Computed values

The (110) surface of Cs2RbI3 (space group I4/mmm) (7.5 Å film) was studied in HSE06@PBE, where its electron affinity equals 1.30 eV. Within CHGNet 0.3.0 (machine-learned potential), ordered PbS$_{0.5}$Se$_{0.5}$ (space group R$\bar{3}$m, #166) is found to have a volume of 28.6 Å³/atom. Al1 Ga1 In1 O6 Sc1 (space group Cm, #8) was studied in WC (remark: doubtful: it includes the strain energy of another functional's geometry), where its energy of formation equals -2.53 eV/atom. Within LDA, the (11-20) surface of CuPt-ordered GaInAs2 (space group R3m) (4.2 Å film) (remark: doubtful: it includes the strain energy of another functional's geometry) is found to have a surface energy of 0.56 J/m2. HfZr3Mn8 (space group P3m1) was studied in PBEsol, where its volume equals 13.7 Å³/atom. Within PBE, Li2 Nb1 O6 Ta1 (space group R3, #146) is found to have a lattice constant a of 5.190 Å and a lattice constant c of 13.96 Å. tetragonal BaFe2As2 (space group I4/mmm) was studied in r²SCAN (remark: doubtful), where its density of states within about 0.2 eV of the Fermi level equals 0.612 states/eV per atom. A neutral Nb vacancy in WC-type NbN (space group P-6m2) (36-atom cell, Nb-rich) was studied in PET-OMAD-S (machine-learned potential), where its defect formation energy equals 2.87 eV.